Simulation summary

Compound & Symmetry & System & expt. & Theory & Remark & Result \\
\hline
In6GaP4As3 & P1 & neutral In vacancy (site 1 of 6), 28-atom cell, from the pure elements & - & PBEsol & - & E_f 3.1 eV \\
LaCo2P2 & P4/nmm & (100) facet, 4.0 Å film & - & r2SCAN+rVV10 & doubtful & total magnetic moment per atom 0.1 μB per atom \\
Ir2AgZn9 & P4/mmm & nickel substituting for zinc (NiZn) (site 1 of 4), 1 in 36 & - & r2SCAN & - & unit-cell edge length a 3.820 Å; c-axis lattice parameter 11.42 Å; average distance from the impurity site to the 12 nearest atoms 2.701 Å; relative variation of the volume per atom -0.740 % \\
MgY4Zn2Al & R-3m & (10-10) facet, 4.4 Å film & - & HSE06 & - & work function φ 3.3 eV \\
In12Ga4P4As11Te & P3m1 & - & - & r2SCAN & - & unit-cell edge length a 8.492 Å; c-axis lattice parameter 13.83 Å \\
InWO4F & C2/m & neutral vacancy on the tungsten sublattice (VW), 42-atom cell & - & DD-r2SCANH & - & calculated widest band gap in the vicinity of the Fermi level 5.344 eV; calculated highest occupied to lowest unoccupied eigenvalue gap 5.344 eV; net spin magnetic moment per cell 6 μB; largest local magnetic moment (spin contribution) 1.652 μB \\
Pd3Au & I4/mmm & (100) facet, 5.9 Å film & - & PBEsol & - & work function φ 5.3 eV \\
La4Co2Sn5 & C2/m & - & - & PBEsol & - & cell volume per atom 25 Å³/atom \\
K2TlVSe4 & I-42m & (001) facet, 15.3 Å film & - & r2SCAN & - & calculated VBM–CBM gap 1.2 eV \\
Sc10Sn3Sb3 & P31m & In substituting for Sb, 1 in 9 & - & HISS & - & near-Fermi-level density of states (DOS, window half-width ≈ 0.4 eV) 0.484 states/eV per atom \\
Pt2Cu3 & Pm & neutral vacancy on the platinum sublattice (VPt) (site 1 of 4), 30-atom cell & - & HISS & - & near-Fermi-level density of states (DOS, window half-width ≈ 0.4 eV) 0.297 states/eV per atom \\
HgS & Pmn21 & (100) facet, 3.8 Å film & - & HSE06 & - & electron affinity χ 4.0 eV \\
Na2Li2SrP2 & R-3m & - & - & PBEsol & - & calculated VBM–CBM gap 1.0 eV \\
La2AuP2O & C2/m & (110) facet, 11.9 Å film & - & MACE-MPA-0 (machine-learned potential) & - & E_surf 1.1 J m-2 \\
Ti5AlSn2 & I4/mcm & (101) facet, 11.5 Å film & - & HSE06 & - & near-Fermi-level density of states (DOS, window half-width ≈ 0.2 eV) 0.671 states/eV per atom \\
PdP2S6 & C2 & sheet, 2 layers & - & r2SCAN & - & IP 6.4 eV \\
SrMgInAl2 & Imm2 & neutral magnesium on the aluminum site (MgAl) (8-fold site), 25-atom cell & - & r2SCAN+D3(BJ) & - & near-Fermi-level density of states (DOS, window half-width ≈ 0.4 eV) 0.276 states/eV per atom \\
Si4CGe3 & P-4m2 & Sn substituting for Ge (site 1 of 2), 1 in 12 & - & HSE06 & doubtful: it includes the strain energy of another functional's geometry & energy of substitution 1.1 eV \\
LaRh4Ge2 & P42/mnm & (001) facet, 9.7 Å film & - & r2SCAN & - & near-Fermi-level density of states (DOS, window half-width ≈ 0.2 eV) 0.910 states/eV per atom \\
In3Al5P6Sb2 & Cm & neutral vacancy on the antimony sublattice (VSb) (next to 4 Al), 48-atom cell & - & r2SCAN & - & near-Fermi-level density of states (DOS, window half-width ≈ 0.4 eV) 0.064 states/eV per atom \\
ZnO & R3m & neutral Zn vacancy (site 3 of 3), 24-atom cell & undoped ZnO (phase not stated): band gap 3.25 eV (nominal ZnOx contact layer) & DSH & doubtful & calculated widest band gap in the vicinity of the Fermi level 1.407 eV \\
ScFeAl2 & P4/mmm & neutral vacancy on the aluminum sublattice (VAl), 32-atom cell, from the pure elements & - & PBEsol & - & E_f 3.3 eV \\
In5N3P2 & R3m & neutral vacancy on the nitrogen sublattice (VN) (site 1 of 3), 30-atom cell, from the pure elements & - & mBEEF & doubtful: it includes the strain energy of another functional's geometry & E_f 1.4 eV \\
Sc3ZnO & P63/m & - & - & PBEsol & - & near-Fermi-level density of states (DOS, window half-width ≈ 0.4 eV) 0.829 states/eV per atom \\
Ba6SnGeO2 & Fm-3m & - & - & MACE-MPA-0 (machine-learned potential) & - & Debye temperature from elastic wave velocities 216.6 K \\
Fe3As & Pm-3m & (111) facet, 6.2 Å film & - & HSEsol & - & near-Fermi-level density of states (DOS, window half-width ≈ 0.2 eV) 0.265 states/eV per atom; spin polarization ratio near the Fermi energy -34.45 %; largest local magnetic moment (spin contribution) 3.160 μB \\
CsS3 & P-1 & (010) surface, 9.1 Å film & - & rSCAN & - & electron affinity χ 2.3 eV \\
Bi6TeO12 & R-3 & - & - & HSE06 & - & unit-cell edge length a 10.59 Å; c-axis lattice parameter 9.319 Å \\
SnCo3Ge2 & P6/mmm & indium substituting for tin (InSn), 1 in 6 & - & PBEsol & - & near-Fermi-level density of states (DOS, window half-width ≈ 0.4 eV) 0.632 states/eV per atom \\
Hf3PtSe8 & C2/m & 2D sheet, 2 layers & - & r2SCAN+D3(BJ)-ATM & - & cleavage energy Ecl 0.3 J m-2 \\
PbAl2ZrO6 & P-3m1 & - & - & PBEsol & without LO-TO splitting & ω_max(Γ) 915 1/cm \\
MgCd2Cl6 & C2/m & sheet, 3 layers & - & rVV10 & - & electron affinity χ 4.5 eV \\